DFT results

Compound, Space group, Case, Theory, Remark, Defect formation enthalpy ΔH_f [eV]
Pd6CuBi, P4/mmm, "neutral antisite palladium on the bismuth sublattice, 32 atoms per supercell, pure elements as reference", LDA, doubtful: it includes the strain energy of another functional's geometry, 1.4
Na3Mg2BiO6, C2/m, "neutral lithium in an interstitial position, 36 atoms per supercell, pure elements as reference", MS-PBEl, doubtful: it includes the strain energy of another functional's geometry, 0.1
LaCu3Ga4, P4/mmm, "neutral copper monovacancy (5-fold site), 32 atoms per supercell, pure elements as reference", r2SCAN+SOC, doubtful: it includes the strain energy of another functional's geometry, 0.9
ZrNi4Cu, F-43m, "neutral Ni vacancy, 24-atom cell, from the pure elements", PBEsol, -, 1.8
Zr2AgAl, P4/mmm, "neutral aluminum self-interstitial, 32 atoms per supercell, pure elements as reference", rMS-RPBEl, doubtful: it includes the strain energy of another functional's geometry, 1.8
ScIn, P4/mmm, "neutral antisite scandium on the indium sublattice, scandium-rich, 32 atoms/cell", PBEsol, -, -0.1
NiGeP3, Cc, "neutral boron in an interstitial position, 30 atoms per supercell, pure elements as reference", MACE-MPA-0 (machine-learned potential), -, 1.2
CaP2O4H4, C2/c, "neutral hydrogen monovacancy (site 1 of 2), 66 atoms per supercell, pure elements as reference", r2SCAN+D3(BJ), -, 1.6
InGa2Al5N8, Pmm2, "neutral aluminum monovacancy (site 3 of 4), 32 atoms per supercell, pure elements as reference", SCAN, doubtful: it includes the strain energy of another functional's geometry, 7.3
ZnSn2, Fm-3m, "neutral hydrogen in an interstitial position, tin-rich, 24 atoms/cell", PBEsol, -, 1.0
Cd2ZnSeTe2, I-4m2, "neutral zinc monovacancy, 30 atoms per supercell, pure elements as reference", SCAN, doubtful: it includes the strain energy of another functional's geometry, 2.8
Au4Ga3Sn3, P3m1, "neutral tin monovacancy (site 3 of 3), 40 atoms per supercell, pure elements as reference", LDA, doubtful: it includes the strain energy of another functional's geometry, 1.5